First-principles data

At the MACE-MPA-0 (machine-learned potential) level, MnFePtNi (Pmmm, orthorhombic) (+1.5% [001] uniaxial strain) shows a V/N of 13 A^3/atom.